First-principles data

Formula & Symmetry & Case & Functional & Remark & Result \\
\hline
scission of chemisorbed CH3CHCH2 into adsorbed CH3CHCH and adsorbed H on CsCl-type RuSi(110) with Ru/Si termination & - & - & RPBE//rev-vdW-DF2 & not checked against measurements & reaction energy at infinite separation of the adsorbed species 0.45 eV \\
the reaction SiH2CH2CHCH2* → CH2CHCH2* + SiH2* on Si-terminated IrSi(011) (axes b < a < c) & - & - & rev-vdW-DF2 & not checked against measurements & reaction energy at infinite separation of the adsorbed species -0.08 eV \\
single tantalum atom on the (111) face of aluminum & - & - & transition-state theory on PBEsol & the same calculation in r2SCAN+rVV10 missed its lab check on barriers; the search for paths was incomplete; a saddle lies slightly off the traced path; the prefactor is assumed, and may be tenfold off & jump rate per path along the easiest diffusion direction at 25 °C 1.4e+11 s⁻¹; jump rate per path along the easiest diffusion direction at 100 °C 3.7e+11 s⁻¹ \\
Ga2O3 with an amorphous structure & - & H atom (neighbours Ga at 1.55 Å (which has 3 O); nearest O at 2.28 and 2.62 Å) at interstitial H (charge -1; as H on metal; nearest metals Ga at 1.6 Å, Ga at 2.4 Å, Ga at 2.6 Å, Ga at 2.9 Å and Ga at 2.9 Å) & LAK on r²SCAN geometries & such values missed their lab check, which had only other elements; a learned potential made the glass; the structure isn't a minimum in HSE06; usually not the lowest form at this charge & electric quadrupole coupling constant C_Q of the ²H nucleus 0.082 MHz; EFG tensor asymmetry 0.09 \\
dissociation step *CCHCHCHCO → *CHCHCHC + *CO on the (111) facet of Ni & - & - & rev-vdW-DF2 & - & r‡(C–C), breaking bond 1.85 Å; imaginary frequency of the transition state (magnitude, rigid slab) 399 cm-1; Bader charge on the adsorbate in the transition state (net) -0.99 e; ZPE correction to E_a,fwd -0.06 eV \\
alpha-CaF2 & - & F self-interstitial (F(i)), charge -1, atom: F with 8 F at 2.50 to 2.51 Å and 6 Ca at 2.59 Å, part of the defect & r²SCAN ΔSCF & such values missed their lab check, which had only other elements & F 1s BE shift vs. pristine crystal -2.23 eV; initial-state F 1s binding-energy shift with respect to the pristine crystal -2.09 eV; core-hole screening component of the fluorine 1s XPS chemical shift vs. the defect-free crystal -0.14 eV \\
oP10-B4Cr & - & r2SCAN-relaxed structure, c < a < b & PBEsol + Boltzmann transport with a constant mean free path & the same calculation in r2SCAN missed its lab check; so anisotropic that a polycrystal's value can lie far from the mean & Hall carrier density at 295 K from the absolute value of the average Hall coefficient 1.25 ×10²² cm⁻³; ratio of Hall mobility to mean free path (in nm) at 295 K 1.21 cm²/(V s) \\
clean Cu(111) & - & reaction HfCp2Me2 → C12H15Hf* + H* (by C-H scission; HfCp2Me2 = bis(cyclopentadienyl)dimethylhafnium), slab cell with a surface area of 0.88 nm² & rev-vdW-DF2//r²SCAN+rVV10 & r2SCAN+rVV10 missed its lab check on barriers & reaction barrier from the adsorbed state 1.30 eV; saddle-point energy relative to the isolated reactants 0.61 eV \\
amorphous In-Ga-Zn oxide (In:Ga:Zn = 2:1:1) & - & O atom (bonded to 2 In and 2 Zn; 2.50 Å from the defect) at an O vacancy holding one H (charge +1; as H on metal; the missing O was bonded to 1 In, 1 Ga and 2 Zn; nearest metals In at 1.9 Å, Zn at 2.0 Å, Zn at 2.1 Å, Ga at 2.2 Å and Ga at 3.6 Å) & LAK on r²SCAN geometries & such values missed their lab check; a learned potential made the glass & ¹⁷O NMR quadrupolar coupling parameter C_Q 3.56 MHz \\
Si & Fd-3m & ordered substitutional alloy with Sb occupying 1/16 of the Si sites, charge-neutral Si15Sb cell with F-43m symmetry, sheared on the (111) plane in the [11-2] direction, remaining stresses relaxed to zero & GGA-PBEsol & - & Cauchy shear stress at 1.4% shear strain 0.45 GPa; Cauchy shear stress at 3.5% shear strain 1.08 GPa; Cauchy shear stress at 7% shear strain 1.80 GPa; Cauchy shear stress at 10.5% shear strain 2.47 GPa; Cauchy shear stress at 14% shear strain 3.33 GPa; Cauchy shear stress at 17.5% shear strain 4.22 GPa \\
romarchite (OSn) & - & F at the O position (F(O)), best-case growth conditions for incorporation, μ_F = -3.67 eV and μ_O = -2.93 eV with the elemental standard states as zero & r²SCAN+rVV10 with HSE06 band edges + a hydrogenic model with r²SCAN's band mass & an unsure finite-size correction; not checked against measurements & energy of formation for net charge 0 with the electron chemical potential at the VBM 0.54 eV \\
SiH3SiHSiH3 adsorbed on Si-terminated ZrSi2(021) (axes c < a < b) & - & - & r²SCAN+rVV10//rev-vdW-DF2 & the same calculation in rev-vdW-DF2 missed its lab check & formation energy with SiH4(g) and H2(g) as reference states -1.46 eV \\
low-density non-crystalline InGaZnO4 (mass density 4.75 g/cm³) & - & In atom (bonded to 5 O at 2.04 to 2.61 Å), no defects, quench #4 & HSE06 on r²SCAN geometries & such values missed their lab check, which had only other elements; a learned potential made the glass & indium-115 quadrupolar coupling C_Q -242 MHz \\
amorphous In-Ga-Zn oxide (In:Ga:Zn = 5:1:6) & - & O atom (bonded to 2 In and 2 Zn; 3.28 Å from the defect) at an O vacancy (charge 0; the missing O was bonded to 3 In and 1 Zn; nearest metals In at 1.5 Å, Zn at 1.8 Å, In at 2.3 Å, In at 2.9 Å and Zn at 3.3 Å) & r²SCAN & such values missed their lab check; a learned potential made the glass & ¹⁷O NMR quadrupolar coupling parameter C_Q -2.30 MHz; EFG tensor asymmetry 0.67 \\
the gas-phase reaction Zr(OMe)3(SMe) → Zr(OMe)3 + SMe & - & - & a collision-limit estimate on CCSD(T)//PBE0-D3(BJ) & not checked against measurements & log10 of an upper bound on the high-pressure rate constant in s⁻¹ at 200 °C -19.7; log10 of an upper bound on the high-pressure rate constant in s⁻¹ at 300 °C -12.8; log10 of an upper bound on the high-pressure rate constant in s⁻¹ at 400 °C -8.0 \\
one excess Li atom in hydrogenated a-SiCN at 39 at.% H & - & q = +1, E_F = E_g/2 above the VBM, average of the lowest-energy sites of all cells & r²SCAN+rVV10 on r²SCAN geometries & not checked against measurements; the glass is a bond-switching model; the glass settled further in some cells & solution energy with bulk lithium as the reference state -0.59 eV; solution energy relative to a free lithium atom -2.21 eV \\
gas-phase dissociative electron attachment e⁻ + SiMe(NH2) → Si(NH2)⁻ + CH3 & - & - & PBE0-D3(BJ)//ωB97X-D3(BJ) & not checked against measurements; a ground state's spin is unsure & 0 K thermochemical limit for the reaction 2.91 eV \\
GaAs (111)B (clean, 2x2 reconstruction) & - & neutral Zn atom on Ga's site, lateral cell area of 1.66 nm² & r²SCAN+rVV10 & - & average bond length between Zn in the second atomic layer and its host neighbors 2.45 Å; mean length of the Zn atom's bonds to the host (in the fourth atomic layer) 2.44 Å; average Zn–host bond length for Zn in the sixth atomic layer 2.43 Å \\
cyclo[CH2CH2CH2CH2CH]* to cyclo[CH2CH2CH2CHCH]* + H* over Al-terminated θ-CuAl2(001) & - & - & r²SCAN+rVV10//rev-vdW-DF2 & not checked against measurements & reaction energy at infinite separation of the adsorbed species 0.02 eV \\
polar Pca2₁ phase of ZrO2 with 6.25 cat.% Gd and compensating vacancies on 1.56% of O sites & - & (111)-oriented film at +2% epitaxial strain, biaxial, one Zr30Gd2O63 special quasirandom structure, uniform switching in which polar layers become spacers and vice versa & r²SCAN & the same calculation in r2SCAN+rVV10 missed its lab check; real films switch at far lower fields & ideal coercive field from the steepest point of the switching energy profile, forward 2.9 MV/cm; intrinsic coercive field for backward switching, from the steepest slope of the energy path 4.0 MV/cm \\
clean Mo(110) & - & O atom (in CO; bonded to C, and to 2 Mo of the surface) of the adsorbed product of the step CoCp(CO)2 → Co(C5H5)(CO)* + CO*, adsorbate coverage of 0.89 per nm² & r²SCAN ΔSCF on r²SCAN+rVV10 geometries & its lab check passed, but had no case like this; the product may have lower forms & O 1s binding energy (referenced to the Fermi level, calibrated to one measured line) 531.67 eV \\
(010) 180° domain wall in orthorhombic Pca21 Hf0.5Zr0.5O2 & - & with the tetragonal pattern kept and the polar layers shifted by half a cell, cations ordered in planes that alternate along c, at -2% biaxial strain across the polar axis & r²SCAN+rVV10 & - & average bond length of Hf in the domain interior 2.126 Å; average bond length of Zr in the domain interior 2.142 Å; average hafnium bond length at the domain wall 2.159 Å; average zirconium bond length at the domain wall 2.175 Å; ⟨d(Hf)⟩, saddle point of wall motion 2.206 Å; ⟨d(Zr)⟩, saddle point of wall motion 2.214 Å \\
a-Si3N4 with 4.3 NH2/nm² and 4.3 NH/nm² & - & reaction N-H* + MoO2Cl2 → N-MoO2Cl* + HCl at a full inhibitor layer of dichlorodimethylsilane (bound by SiMe2Cl2 + H* → SiC2H6Cl* + HCl; 2.6 per nm²), in-plane cell area 1.16 nm², pressure of the gas 10 Pa & transition-state theory on r²SCAN+rVV10 & not checked against measurements; its edge-sharing tetrahedra may be unusually reactive; one patch of a glass that a learned potential made; the slab has a lower form; with estimated vibrations & log10 of the site-normalised net rate (s⁻¹) at 250 °C, parallel reactions not considered -5.9; log10 of the site-normalised net rate (s⁻¹) at 400 °C, parallel reactions not considered -4.9; log10 of the site-normalised net rate (s⁻¹) at 550 °C, parallel reactions not considered -4.3 \\
reaction SiFClBrI(g) + e⁻ → SiFClBr⁺(g) + I⁻(g) + e⁻ & - & - & ωB97M-V//ωB97X-D3(BJ) & not checked against measurements & 0 K thermochemical limit for the reaction 8.14 eV \\